## bixbyite In2O3 (Ia-3), Ca-on-In substitution, charge +1, spin 1, on the In site with 6 O at a mean 2.18 Å, about Ci symmetry, nucleus: Ca with 6 O at 2.28 to 2.37 Å, part of the defect, 2.37 Å from the atom with the most spin
DD-PBE0 on HSE06 geometries results
remark: a lower, rearranged state exists; the isotropic part lacks core polarization
isotropic ⁴³Ca hyperfine coupling a: 2.27 MHz
axial ⁴³Ca hyperfine coupling b (A∥ = a + 2b): -0.20 MHz